| formula | symmetry | theory | result |
|---|---|---|---|
| Mn3CrO6 | R-3 | r2SCAN+U | shortest Mn–O bond length 1.92 Å; shortest Cr–O bond length 1.96 Å |
| Mg2Ru5GaB2 | Pmc21 | r2SCAN | shortest Ru–B bond length 2.12 Å; shortest Mg–B bond length 2.55 Å; shortest Ru–Ga bond length 2.56 Å |
| C₁₄H₉ClN₂O₂ | P2₁ | r2SCAN+rVV10 | shortest H–O bond length 0.99 Å; shortest C–H bond length 1.08 Å; shortest C–N bond length 1.31 Å; shortest C–O bond length 1.34 Å; shortest C–C bond length 1.38 Å; shortest C–Cl bond length 1.73 Å |
| CsRb₂As₂ | C2/m | r2SCAN+rVV10 | shortest As–As bond length 2.40 Å; shortest Rb–As bond length 3.47 Å; shortest Cs–As bond length 3.82 Å |
| Au₄In₃Sb | Pmm2 | r2SCAN | shortest Au–Sb bond length 2.78 Å; shortest Au–In bond length 2.80 Å |
| FeInO₃ | Pnma | r2SCAN+U | shortest Fe–O bond length 1.99 Å; shortest In–O bond length 2.14 Å |
| La₂Au₄SnBi | P-3m1 | r2SCAN | shortest Au–Au bond length 2.87 Å; shortest Au–Sn bond length 2.94 Å; shortest Au–Bi bond length 3.01 Å; shortest La–Au bond length 3.10 Å |
| V₂FePt₆ | P-62m | r2SCAN | shortest Fe–Pt bond length 2.61 Å; shortest V–Pt bond length 2.61 Å |
| YScPd₄Al₂ | P-6m2 | r2SCAN | shortest Pd–Al bond length 2.58 Å; shortest Sc–Pd bond length 2.86 Å; shortest Y–Pd bond length 2.95 Å |
| LiIn2VCl5 | Cmc21 | r2SCAN+U+rVV10 | shortest Li–Cl bond length 2.29 Å; shortest V–Cl bond length 2.50 Å; shortest In–Cl bond length 2.96 Å |
| L1₁-ordered PtCu | - | r2SCAN | shortest Pt–Cu bond length 2.64 Å |
| Nb2O5 | P-1 | r2SCAN | shortest Nb–O bond length 1.78 Å |